Relaxed structures from a DFT study of Mo on Ta's site at the 1/2⟨111⟩ 71° mixed dislocation in Ta (Im-3m)

They can include metastable forms and reference structures, such as a clean host or a free molecule. Learned potentials proposed many of the starting structures, and made any amorphous part.

The defect in the perfect supercell (MoTa215), relaxed in PBEsol with the first 36 atoms held:
216
Lattice="21.4369 0 -0.9474 12.0583 20.8855 0 0 0 8.5265" pbc="T T T"
Ta 8.039 9.283 0
Ta 12.058 11.603 0
Ta 24.117 13.924 0
Ta 20.097 16.244 0
Ta 10.719 9.283 0.947
Ta 6.699 11.603 0.947
Ta 18.757 13.924 0.947
Ta 22.777 16.244 0.947
Ta 9.379 6.962 1.895
Ta 9.379 11.603 1.895
Ta 21.437 13.924 1.895
Ta 21.437 18.565 1.895
Ta 8.039 9.283 2.842
Ta 12.058 11.603 2.842
Ta 24.117 13.924 2.842
Ta 20.097 16.244 2.842
Ta 10.719 9.283 3.79
Ta 6.699 11.603 3.79
Ta 18.757 13.924 3.79
Ta 22.777 16.244 3.79
Ta 9.379 6.962 4.737
Ta 9.379 11.603 4.737
Ta 21.437 13.924 4.737
Ta 21.437 18.565 4.737
Ta 8.039 9.283 5.684
Ta 12.058 11.603 5.684
Ta 24.117 13.924 5.684
Ta 20.097 16.244 5.684
Ta 10.719 9.283 6.632
Ta 6.699 11.603 6.632
Ta 18.757 13.924 6.632
Ta 22.777 16.244 6.632
Ta 9.379 6.962 7.579
Ta 9.379 11.603 7.579
Ta 21.437 13.924 7.579
Ta 21.437 18.565 7.579
Ta 21.413 0.042 -0.932
Ta 8.038 0 0
Ta 16.088 0.005 0
Ta 4.017 2.321 0
Ta 12.061 2.321 0
Mo 20.097 2.319 -0.001
Ta 8.038 4.642 0
Ta 16.089 4.636 0
Ta 24.105 4.635 -0.001
Ta 20.097 6.949 -0.001
Ta 4.017 6.959 0.001
Ta 12.06 6.961 0
Ta 16.079 9.28 -0.001
Ta 24.115 9.28 0.001
Ta 20.098 11.601 0
Ta 8.04 13.926 -0.001
Ta 16.078 13.924 0
Ta 12.057 16.249 0
Ta 28.138 16.248 -0.001
Ta 16.075 18.568 0.001
Ta 24.118 18.566 0
Ta 32.156 18.578 0
Ta 2.669 0.006 0.946
Ta 10.72 0 0.947
Ta 18.782 0.044 0.929
Ta 6.697 2.321 0.946
Ta 14.741 2.321 0.946
Ta 22.729 2.321 0.932
Ta 10.72 4.642 0.947
Ta 18.782 4.598 0.93
Ta 6.698 6.961 0.947
Ta 14.741 6.959 0.946
Ta 22.776 6.959 0.946
Ta 18.758 9.278 0.946
Ta 14.738 11.603 0.947
Ta 22.776 11.602 0.948
Ta 10.718 13.926 0.947
Ta 26.796 13.924 0.947
Ta 14.737 16.247 0.948
Ta 30.816 16.249 0.946
Ta 18.756 18.566 0.947
Ta 26.799 18.568 0.946
Ta 5.355 0.002 1.894
Ta 13.402 0.003 1.895
Ta 9.379 2.321 1.895
Ta 17.399 2.32 1.912
Ta 5.355 4.639 1.894
Ta 13.402 4.639 1.896
Ta 21.445 4.656 1.91
Ta 17.423 6.952 1.887
Ta 25.453 6.96 1.896
Ta 5.358 9.281 1.895
Ta 13.399 9.281 1.894
Ta 21.437 9.278 1.895
Ta 17.418 11.602 1.895
Ta 25.456 11.602 1.896
Ta 13.397 13.925 1.895
Ta 17.416 16.247 1.895
Ta 25.458 16.245 1.894
Ta 13.397 18.567 1.893
Ta 29.482 18.576 1.886
Ta 8.037 0.001 2.841
Ta 16.081 -0.001 2.843
Ta 4.008 2.321 2.835
Ta 12.057 2.321 2.845
Ta 20.097 2.32 2.804
Ta 8.038 4.64 2.841
Ta 16.082 4.642 2.842
Ta 12.06 6.961 2.841
Ta 20.095 6.959 2.842
Ta 16.08 9.279 2.841
Ta 24.117 9.283 2.845
Ta 20.097 11.602 2.841
Ta 8.039 13.925 2.841
Ta 16.077 13.924 2.842
Ta 12.058 16.249 2.843
Ta 28.139 16.248 2.841
Ta 16.074 18.567 2.843
Ta 24.119 18.566 2.841
Ta 32.152 18.568 2.843
Ta 12.066 20.87 2.859
Ta 2.679 0.005 3.789
Ta 10.718 0 3.789
Ta 18.762 0.008 3.78
Ta 6.694 2.321 3.788
Ta 14.739 2.32 3.793
Ta 22.768 2.321 3.78
Ta 2.679 4.637 3.79
Ta 10.718 4.642 3.79
Ta 18.762 4.634 3.779
Ta 6.698 6.961 3.789
Ta 14.738 6.962 3.787
Ta 22.775 6.96 3.794
Ta 18.758 9.283 3.787
Ta 14.739 11.602 3.788
Ta 22.776 11.603 3.79
Ta 10.718 13.925 3.789
Ta 26.797 13.925 3.789
Ta 14.738 16.244 3.792
Ta 18.756 18.566 3.788
Ta 26.797 18.565 3.787
Ta 5.359 0 4.735
Ta 13.398 -0.001 4.738
Ta 21.433 0.008 4.745
Ta 9.379 2.321 4.737
Ta 17.426 2.321 4.745
Ta 5.36 4.642 4.735
Ta 13.398 4.641 4.738
Ta 21.433 4.633 4.745
Ta 17.419 6.96 4.733
Ta 5.359 9.282 4.737
Ta 13.398 9.282 4.737
Ta 21.438 9.281 4.739
Ta 17.418 11.603 4.736
Ta 25.456 11.601 4.738
Ta 13.398 13.923 4.737
Ta 9.378 16.245 4.734
Ta 17.418 16.245 4.737
Ta 25.457 16.245 4.736
Ta 13.397 18.566 4.74
Ta 29.477 18.567 4.732
Ta 8.039 0 5.684
Ta 16.079 0.004 5.683
Ta 4.018 2.321 5.68
Ta 12.063 2.32 5.685
Ta 20.097 2.321 5.721
Ta 8.04 4.642 5.684
Ta 16.078 4.637 5.683
Ta 24.112 4.642 5.683
Ta 4.019 6.962 5.686
Ta 12.059 6.961 5.685
Ta 20.101 6.959 5.683
Ta 16.078 9.283 5.681
Ta 24.114 9.279 5.685
Ta 20.098 11.602 5.685
Ta 8.039 13.924 5.684
Ta 16.077 13.925 5.685
Ta 12.058 16.244 5.686
Ta 28.136 16.244 5.682
Ta 16.077 18.565 5.686
Ta 24.118 18.566 5.685
Ta 2.676 -0.001 6.63
Ta 10.719 0.001 6.632
Ta 6.7 2.321 6.628
Ta 14.75 2.321 6.638
Ta 10.72 4.641 6.632
Ta 18.749 4.657 6.614
Ta 6.697 6.961 6.632
Ta 14.742 6.96 6.63
Ta 22.771 6.952 6.639
Ta 18.758 9.278 6.63
Ta 14.739 11.603 6.631
Ta 22.777 11.602 6.632
Ta 10.718 13.925 6.633
Ta 26.797 13.925 6.631
Ta 14.735 16.247 6.632
Ta 30.816 16.249 6.63
Ta 10.721 18.568 6.63
Ta 18.756 18.566 6.633
Ta 26.8 18.567 6.63
Ta 30.808 20.871 6.614
Ta 5.356 0.003 7.578
Ta 13.402 0.002 7.579
Ta 1.358 2.322 7.561
Ta 9.378 2.321 7.578
Ta 17.465 2.321 7.593
Ta 5.356 4.639 7.578
Ta 13.403 4.639 7.58
Ta 21.411 4.596 7.596
Ta 17.419 6.96 7.58
Ta 5.358 9.282 7.58
Ta 13.4 9.281 7.579
Ta 21.437 9.278 7.58
Ta 17.419 11.601 7.578
Ta 25.456 11.603 7.58
Ta 13.398 13.925 7.579
Ta 17.416 16.246 7.58
Ta 25.458 16.246 7.579
Ta 13.392 18.575 7.586
Ta 29.477 18.568 7.579
